First-principles data

PBE0-D3(BJ)//ωB97X-D3(BJ) predicts that the gas-phase dissociative electron attachment e⁻ + InFCl → InF + Cl⁻ (remark: not checked against measurements) has a thermochemical threshold energy at 0 K of -1.72 eV.
PBE0-D3(BJ)//ωB97X-D3(BJ) predicts that the gas-phase ion-pair formation e⁻ + acac → CH3C(O)CHCO⁻ + CH3⁺ + e⁻ (parent molecule: the neutral radical of the acetylacetonato ligand) (remark: not checked against measurements) has a thermochemical threshold energy at 0 K of 10.45 eV.
ωB97M-V//ωB97X-D3(BJ) gives the fragmentation of an isolated Ta(OH)3 molecule into Ta(OH)2⁻ and OH upon electron attachment (remark: not checked against measurements) a thermochemical threshold energy at 0 K of 4.86 eV.
CCSD(T)//ωB97X-D3(BJ) predicts that the gas-phase dissociative ionization e⁻ + HfMeCl → HfCl + CH3⁺ + 2 e⁻ (remark: not checked against measurements; spin-contaminated) has a thermochemical threshold energy at 0 K of 12.80 eV.
r2SCAN-D4//ωB97X-D3(BJ) gives the gas-phase ion-pair formation e⁻ + Ir(allyl)(CO)2 → Ir(allyl)(CO)⁻ + CO⁺ + e⁻ (remark: not checked against measurements) a thermochemical threshold energy at 0 K of 15.28 eV.
r2SCAN-D4//ωB97X-D3(BJ) predicts that the gas-phase dissociative ionization e⁻ + Zn(allyl)Me → ZnMe + allyl⁺ + 2 e⁻ (remark: not checked against measurements) has a thermochemical threshold energy at 0 K of 10.50 eV.
CCSD(T)//ωB97X-D3(BJ) gives dissociative electron capture by gaseous MoF3Cl2 to give MoF2Cl2 + F⁻ (remark: not checked against measurements; some of this molecule's thresholds have a large triples correction) a thermochemical threshold energy at 0 K of 0.36 eV.
r2SCAN-D4//ωB97X-D3(BJ) predicts that the gas-phase dissociative electron attachment e⁻ + TiCl3(OSiMe3) → TiCl2(OSiMe3) + Cl⁻ (remark: not checked against measurements) has a thermochemical threshold energy at 0 K of 0.72 eV.
CCSD(T)//ωB97X-D3(BJ) gives the gas-phase dissociative ionization e⁻ + SiEt(OMe)2 → Si(OMe)2⁺ + C2H5 + 2 e⁻ (remark: not checked against measurements) a thermochemical threshold energy at 0 K of 10.10 eV.
r2SCAN-D4//ωB97X-D3(BJ) predicts that the gas-phase dissociative ionization e⁻ + ReO3Cl → ReO3⁺ + Cl + 2 e⁻ (remark: not checked against measurements) has a thermochemical threshold energy at 0 K of 14.85 eV.
r2SCAN-D4//ωB97X-D3(BJ) predicts that the gas-phase dissociative electron attachment e⁻ + HfCpCl2 → HfCl2 + Cp⁻ (remark: not checked against measurements) has a thermochemical threshold energy at 0 K of 3.00 eV.
PBE0-D3(BJ)//ωB97X-D3(BJ) gives the gas-phase dissociative ionization e⁻ + Al(NMe3) → Al⁺ + NMe3 + 2 e⁻ (remark: not checked against measurements) a thermochemical threshold energy at 0 K of 6.80 eV.
r2SCAN-D4//ωB97X-D3(BJ) gives the gas-phase ion-pair formation e⁻ + Al(SiH3)Cl2 → AlCl2⁻ + SiH3⁺ + e⁻ (remark: not checked against measurements) a thermochemical threshold energy at 0 K of 9.03 eV.
CCSD(T)//ωB97X-D3(BJ) predicts that the process CH2(SiCl3)2(g) + e⁻ → SiCl3CHSiCl3⁺(g, rearranged) + H(g) + 2e⁻ (parent molecule: bis(trichlorosilyl)methane) (remark: not checked against measurements) has a thermochemical threshold energy at 0 K of 13.02 eV.
ωB97M-V//ωB97X-D3(BJ) gives the gas-phase dissociative electron attachment e⁻ + Si(vinyl)F2 → Si(vinyl)F + F⁻ (remark: not checked against measurements) a thermochemical threshold energy at 0 K of 1.53 eV.
ωB97M-V//ωB97X-D3(BJ) gives the gas-phase dissociative ionization e⁻ + Sn(OH)(acac) → Sn(acac) + OH⁺ + 2 e⁻ (acac: acetylacetonato) (remark: not checked against measurements) a thermochemical threshold energy at 0 K of 17.06 eV.
CCSD(T)//ωB97X-D3(BJ) predicts that the gas-phase dissociative ionization e⁻ + IrHF → IrF + H⁺ + 2 e⁻ (remark: not checked against measurements; includes a large, rough spin-orbit shift; a ground state's spin is unsure) has a thermochemical threshold energy at 0 K of 16.54 eV.
B2GP-PLYP-D3(BJ)//ωB97X-D3(BJ) predicts that the gas-phase ion-pair formation e⁻ + 4-MeC6H4NH2 → C6H6N⁺ (SMILES Nc1cc[c]cc1) + CH3⁻ + e⁻ (parent molecule: 4-methylaniline) (remark: not checked against measurements) has a thermochemical threshold energy at 0 K of 12.11 eV.
r2SCAN-D4//ωB97X-D3(BJ) gives the gas-phase dissociative ionization e⁻ + Ti(MeCp)Cl3 → Ti(MeCp)Cl2⁺ + Cl + 2 e⁻ (remark: not checked against measurements) a thermochemical threshold energy at 0 K of 11.26 eV.
B2GP-PLYP-D3(BJ)//ωB97X-D3(BJ) predicts that the gas-phase dissociative electron attachment e⁻ + NFCl2 → NFCl + Cl⁻ (remark: not checked against measurements) has a thermochemical threshold energy at 0 K of -2.12 eV.
ωB97M-V//ωB97X-D3(BJ) predicts that the gas-phase dissociative ionization e⁻ + CuH(dmap) → Cu(dmap) + H⁺ + 2 e⁻ (dmap: 1-dimethylamino-2-propoxo) (remark: not checked against measurements) has a thermochemical threshold energy at 0 K of 15.76 eV.
r2SCAN-D4//ωB97X-D3(BJ) predicts that dissociative attachment (e + AgS → Ag + S⁻, gas phase) (remark: not checked against measurements) has a thermochemical threshold energy at 0 K of 0.31 eV.
CCSD(T)//ωB97X-D3(BJ) gives the gas-phase dissociative ionization e⁻ + ZnEt(SMe) → ZnEt + SMe⁺ + 2 e⁻ (remark: not checked against measurements) a thermochemical threshold energy at 0 K of 12.64 eV.
B2GP-PLYP-D3(BJ)//ωB97X-D3(BJ) gives the fragmentation of an isolated WCl4(NH2) molecule into WCl4⁻ and NH2 upon electron attachment (remark: not checked against measurements) a thermochemical threshold energy at 0 K of 1.13 eV.